{"compound": "bare p(2×2) buckled-dimer (100) surface of silicon modified by adding 6.8 chlorine atoms per square nanometer", "system": "recoil ejection of Cl from the surface, single recoil event of 5.109 eV, outermost Cl knocked outward at 0° to the surface normal, 1 Cl-Si bond to the substrate, 1.18 nm² supercell at 0 K", "method": "r2SCAN molecular dynamics", "maximum restoring force F_max on Cl [eV/Å]": 2.74, "Cl height change z − z0 at the peak restoring force [Å]": 0.60, "polar emission angle as the Cl comes clear of the surface [°]": 21, "kinetic energy of the outgoing chlorine atom transverse to the surface normal as it comes free [eV]": 0.07, "substrate kinetic energy as the chlorine atom escapes from the surface [eV]": 0.35, "displacement of the most displaced slab atom as the chlorine atom clears the surface [Å]": 0.27}
{"compound": "β-Si3N4(0001) with 6.0 Cl and 6.0 NH per nm²", "system": "recoil ejection of Cl from the surface, kick along the outward normal to the Cl atom, which has 1 Cl-Si bond to the surface and is outermost, 1.50 nm² cell at 0 K, one trajectory after a recoil of 5.867 eV", "method": "r2SCAN molecular dynamics", "remark": "the fragment may still share charge with the slab where its flight was stopped", "maximum restoring force F_max on Cl [eV/Å]": 2.69, "Cl height change z − z0 at the peak restoring force [Å]": 0.64, "polar emission angle as the Cl comes clear of the surface [°]": 10, "kinetic energy of the outgoing chlorine atom transverse to the surface normal as it comes free [eV]": 0.04, "substrate kinetic energy as the chlorine atom escapes from the surface [eV]": 0.22, "displacement of the most displaced slab atom as the chlorine atom clears the surface [Å]": 0.18}
{"compound": "(110)-oriented tungsten with 3.5 × 10¹⁴ chlorine atoms/cm² added to its bare surface", "system": "recoil ejection of Cl from the surface, single recoil event of 4.479 eV, outermost Cl knocked outward at 0° to the surface normal, 3 Cl-W bonds to the substrate, 0.85 nm² supercell at 0 K", "method": "r2SCAN molecular dynamics", "maximum restoring force F_max on Cl [eV/Å]": 2.04, "Cl height change z − z0 at the peak restoring force [Å]": 0.68, "polar emission angle as the Cl comes clear of the surface [°]": 6, "kinetic energy of the outgoing chlorine atom transverse to the surface normal as it comes free [eV]": 0.01, "substrate kinetic energy as the chlorine atom escapes from the surface [eV]": 0.06, "displacement of the most displaced slab atom as the chlorine atom clears the surface [Å]": 0.12}